Simulation summary

Q: What does r²SCAN give for Ti6SnO [P63/m, no. 176] (remark: the magnetic order is undecided)?
A: The lead of parallel spins over the best other order is -7 meV per magnetic atom.